PBEsol predicts that Ni (Fm-3m, no. 225) (in shear on (111) along [11-2], other stresses relaxed) has a Ni–Ni distance for the most elongated Ni–Ni neighbor pair under 0% shear strain of 2.450 Å, a Ni–Ni distance for the most elongated Ni–Ni neighbor pair under 1.4% shear strain of 2.465 Å, a Ni–Ni distance for the most elongated Ni–Ni neighbor pair under 3.5% shear strain of 2.488 Å, a Ni–Ni distance for the most elongated Ni–Ni neighbor pair under 7% shear strain of 2.528 Å, a Ni–Ni distance for the most elongated Ni–Ni neighbor pair under 10.5% shear strain of 2.572 Å and a Ni–Ni distance for the most elongated Ni–Ni neighbor pair under 12.2% shear strain of 2.594 Å. r2SCAN predicts that Al1 Ni1 (Pm-3m, no. 221) (in biaxial tension in (100), equal strains in the plane, free along its normal) (remark: past the first instability in r2SCAN) has a separation r(Ni–Ni) of the neighboring atoms pulled apart most when biaxially strained by 20% of 3.433 Å, a separation r(Ni–Ni) of the neighboring atoms pulled apart most when biaxially strained by 22% of 3.490 Å, a separation r(Ni–Ni) of the neighboring atoms pulled apart most when biaxially strained by 24% of 3.547 Å, a separation r(Ni–Ni) of the neighboring atoms pulled apart most when biaxially strained by 26% of 3.604 Å and a separation r(Ni–Ni) of the neighboring atoms pulled apart most when biaxially strained by 28% of 3.661 Å.